Calculated properties

At the r²SCAN-D4//ωB97X-D3(BJ) level, dissociative ionization of gaseous CBr$_2$I into CBrI + Br⁺ + 2 e⁻ by electron impact (remark: not checked against measurements) shows a 0 K thermochemical threshold energy of 14.34 eV.

According to ωB97M-V//ωB97X-D3(BJ), dissociative ionization of gaseous AlCl(SH) into Al(SH) + Cl⁺ + 2 e⁻ by electron impact (remark: not checked against measurements) has a 0 K thermochemical threshold energy of 16.15 eV.